rVV10 gives TiV2SnS8 in #10 a net moment of 0.15 μB per atom.